Compound  Space group  Case  Functional  Computed minimum vertical band gap [eV]
orthorhombic GaAlNAs  Pmn21, orthorhombic  (100) slab, film 5.2 angstroms in thickness  HISS  2.148
tetragonal Ra2TeH2  I4/mmm, tetragonal  (101) slab, film 8.5 angstroms in thickness  HSE06  2.410
tetragonal calcium aluminum selenide (CaAl2Se4)  I422, tetragonal  (100) slab, film 7.4 angstroms in thickness  r2SCAN  3.508
Cd2HgTe3  Pmn21  (010) surface, 13.8 Å film  sX-LDA  1.489
RbCaBrI2  P21/m  -  GAM  3.743
monoclinic calcium tin selenide (CaSn2Se3)  C2/m, monoclinic  (010) slab, film 19.0 angstroms in thickness  HISS  0.822
tetragonal lithium yttrium sulfide (LiYS2)  I41/amd, tetragonal  -  HSE06  2.940
orthorhombic tin platinum oxide (SnPtO4)  Cmmm, orthorhombic  -  HSEsol  1.364